Mg6SiAl [P4/mmm]; HSE06 (remark: doubtful: it includes the strain energy of another functional's geometry); formation energy 0.0 eV per atom